Computed values

Crystal & Symmetry & Case & Functional & Remark & Result \\
\hline
zinc-blende BN & - & B-site vacancy paired with Si at the B position, charge -1, spin 1/2, about Cs symmetry, nucleus: N with 4 B at 1.56 to 1.59 Å, 2.43 Å from the atom with the most spin & r2SCAN on HSE06 geometries & in a test radical the isotropic part was over 25% off the all-electron value & a$_{iso}$(¹⁴N) 9.38 MHz; ¹⁴N anisotropic hyperfine constant b (A∥ = a + 2b) 2.79 MHz \\
wurtzite AlN & P6$_{3}$mc, No. 186 & C at the N position paired with C at the N position, charge -1, spin 1/2, about Cs symmetry, nucleus: N with 4 Al at 1.88 to 1.92 Å, 3.08 Å from the atom with the most spin, mean of 2 alike & PBEsol on HSE06 geometries & - & a$_{iso}$(¹⁴N) 3.31 MHz; ¹⁴N anisotropic hyperfine constant b (A∥ = a + 2b) 1.39 MHz; ¹⁴N NQCC -0.07 MHz; site spin magnetisation (Voronoi-cell integration) 0.027 electrons \\
wurtzite GaN & - & Pt at the Ga position, charge +2, spin 1/2, about Cs symmetry, nucleus: N with 4 Ga at 1.92 to 1.96 Å, 4.91 Å from the atom with the most spin, mean of 2 alike & PBEsol on HSE06 geometries & - & a$_{iso}$(¹⁴N) 3.71 MHz; ¹⁴N anisotropic hyperfine constant b (A∥ = a + 2b) 1.48 MHz; ¹⁴N NQCC 0.17 MHz; site spin magnetisation (Voronoi-cell integration) 0.028 electrons \\